Calculated properties

Sn3O5Te (P21) was studied in r2SCAN+rVV10, where its E_f equals -1.63 eV/atom.

Within DFT-r2SCAN, the (110) surface of Ba2CaIrO6 (Fm-3m) is found to have a surface energy γ of 1.14 J m⁻².

triclinic H₅Mn₂N₃ (P1̄, triclinic) was studied in r2SCAN+rVV10, where its maximum local magnetic moment equals 3.67 μ_B, its saturation magnetisation μ_0M_s equals 0.00 T and its FM stabilisation energy against the most favourable competing order equals -503 meV per magnetic atom.

Within DFT-r2SCAN, LaPd2Al3 (P6/mmm) is found to have a net spin moment of 0.00 μB/atom.

orthorhombic CaPdAs (calcium palladium arsenide) (Pnma, orthorhombic) was studied in DFT-r2SCAN, where its density equals 6.22 g/cm^3, its energy above the lowest-energy combination of other phases equals 13 meV/atom, its cohesive energy equals 4.06 eV/atom and its Fermi-level density of states equals 0.47 per eV per atom.

Within r2SCAN+rVV10, triclinic HfMo₂O₅ (hafnium molybdenum oxide) (P1̄, triclinic) is found to have an E_f of -2.61 eV/atom.

Within r2SCAN+rVV10, monoclinic BiPtAlSe₄ (bismuth platinum aluminum selenide) (P2₁/m, monoclinic) is found to have a density of 7.06 g/cm^3, an energy above the lowest-energy combination of other phases of 87 meV/atom and a cohesive energy of 3.88 eV/atom.

Within DFT-PBEsol, tetragonal Ba₃Fe₂Ge₂N₆Ti₂Zr (P4/nmm, tetragonal) (remark: the magnetic order is undecided) is found to have a maximum local magnetic moment of 1.38 μ_B, a saturation magnetisation μ_0M_s of 0.12 T, a magnitude of the spin polarization at the Fermi level of 59 % and a FM stabilisation energy against the most favourable competing order of -1 meV per magnetic atom.

Within DFT-r2SCAN, NaHgP (P63/mmc) is found to have a K0 of 38 GPa.

Within diffusion Monte Carlo on cohesion (with LDA's fixed nodes, against r2SCAN+rVV10), tetragonal As₄Ba₂Si (I4̄2d, tetragonal) is found to have a cohesive energy correction ΔE_coh from diffusion quantum Monte Carlo of -0.26 eV/atom.

monoclinic MgNb₂Si (magnesium niobium silicide) (Cm, monoclinic) was studied in DFT-r2SCAN, where its density equals 5.52 g/cm^3, its energy above the lowest-energy combination of other phases equals 55 meV/atom, its cohesive energy equals 5.25 eV/atom and its Fermi-level density of states equals 0.56 per eV per atom.

Sc2Sn2O5 (P2/c) was studied in r2SCAN+rVV10, where its E_f equals -2.75 eV/atom.

rock-salt BaTe was studied in the RPA on two polymorphs, where its random phase approximation correction to the energy above the starting structure equals 0.0 meV/atom and its energy with respect to the starting phase in the random-phase approximation equals 0.0 meV/atom.

Within r2SCAN, Reuss's bound at 300 K, TaAu2 (I4/mmm) is found to have a Reuss bulk modulus KR at 300 K (r2SCAN) of 171.2 GPa.

trigonal O₇Si₂Tl₆ (P3̄, trigonal) was studied in HSE06 under pressure (with r2SCAN's cells and pressures), where its derivative of the minimum direct HSE06 bandgap with respect to ln V equals 6.67 eV.

Within DFT-r2SCAN, triclinic GdZrO₄ (gadolinium zirconium oxide) (P1̄, triclinic) (remark: the magnetic order is undecided) is found to have a maximum local magnetic moment of 6.82 μ_B, a saturation magnetisation μ_0M_s of 0.00 T and a FM stabilisation energy against the most favourable competing order of -2 meV per magnetic atom.

ZnPtCrO3 (Cm) was studied in r2SCAN+U, where its E_f equals -1.59 eV/atom.

Within r2SCAN+rVV10, trigonal Mn₂SeTe₂ (P3̄m1, trigonal) is found to have a volume of 23.6 Å^3/atom.

The (011) facet of monoclinic NiPd₃Si₄ (nickel palladium silicide) (P2₁/m, monoclinic) (NSP calculation) was studied in DFT-r2SCAN, where its WF equals 4.75 eV.

monoclinic K₃SrF₅ (potassium strontium fluoride) (P2₁/c, monoclinic) was studied in DFT-r2SCAN, where its density equals 3.07 g/cm^3, its energy above the lowest-energy combination of other phases equals 28 meV/atom and its cohesive energy equals 4.31 eV/atom.

hexagonal Li₂₅CaBi₉ intermetallic (P6₃/mcm, hexagonal) was studied in DFT-HSE06, where its calculated electronic band gap equals 0.74 eV.

BaNi2HfO6 (Cm) was studied in r2SCAN+U, where its E_f equals -2.31 eV/atom.

HfTiSbSe6 (P2/m) was studied in r2SCAN+rVV10, where its density equals 6.06 g/cm^3, its energy above the lowest-energy combination of other phases equals 29 meV/atom, its cohesive energy equals 4.41 eV/atom and its Fermi-level density of states equals 0.29 per eV per atom.

Within DFT-r2SCAN, V4CrB4 (I4/mmm) is found to have a shear elastic modulus of 234 GPa and a Young's modulus (Y) of 543 GPa.

tetragonal BaC₂ (barium carbide) (P4₂/mnm, tetragonal) was studied in r2SCAN+rVV10, where its E_f equals -0.02 eV/atom. Experimentally, BaC2 (I4/mmm) has a formation enthalpy of -17.7 kcal/mol (298 K).

Within r2SCAN+rVV10, Au6AlP3 (P-1) is found to have a density of 11.86 g/cm^3, an energy above the lowest-energy combination of other phases of 69 meV/atom, a cohesive energy of 3.85 eV/atom and a Fermi-level density of states of 0.17 per eV per atom.

PbTiO3 (P2/c) was studied in r2SCAN, harmonic, where its r2SCAN frequency of the lowest optical mode at Γ (negative values denote imaginary frequencies) equals 53 cm-1, its frequency of the top phonon branch at Γ at the r2SCAN level, ignoring LO-TO splitting equals 895 cm-1, its minimum r2SCAN phonon frequency at cell-doubling zone-boundary points (negative if imaginary) equals 17 cm-1, its largest imaginary phonon frequency (r2SCAN, given as negative, 0 if none) equals 0 cm-1, its highest lattice vibrational frequency from the r2SCAN meta-GGA equals 916 cm-1 and its avg. phonon freq. (DFT, r2SCAN) equals 317 cm-1. When PbTiO3 (tetragonal, P4mm) is measured, the highest zone-centre phonon is 794 cm⁻¹ (single crystal, A1(LO3) mode, Raman).

orthorhombic CrMn₂S₆Sb (Imma, orthorhombic) was studied in r2SCAN+rVV10, where its E_f equals -0.77 eV/atom.

triclinic MnGa₃O₆ (manganese gallium oxide) (P1̄, triclinic) was studied in r2SCAN+U, where its maximum local magnetic moment equals 3.28 μ_B, its saturation magnetisation μ_0M_s equals 0.00 T and its FM stabilisation energy against the most favourable competing order equals -16 meV per magnetic atom.

Within DFT-r2SCAN, tetragonal CaSc₂Si₂ (calcium scandium silicide) (P4₂/mnm, tetragonal) is found to have a calculated electronic band gap of 0.00 eV.

AlVO4-type AlO₄P was studied in DFT-r2SCAN, where its shear elastic modulus equals 83 GPa and its Young's modulus (Y) equals 210 GPa. When AlO4P (berlinite, P3121) is measured, the shear modulus is 33 GPa (298 K, isotropic average, constant electric field).

tetragonal AlBe₂N₄P (I4̄2m, tetragonal) was studied in DFT-r2SCAN, where its K0 equals 233 GPa.